compound	space group	case	method	work function [eV]
intermetallic Fe6PtPdNi2	No. 99	(110)-oriented surface, 5.6 Å film	PBEsol	4.8
Ti2Mo2CN	No. 44	(010)-oriented surface, 4.2 Å film	PBEsol	3.8
intermetallic Co3Cu2	No. 166	(10-11)-oriented surface, 4.3 Å film	optB88-vdW	4.6
intermetallic Ta2Al	No. 140	(101)-oriented surface, 9.9 Å film	HSE06	4.2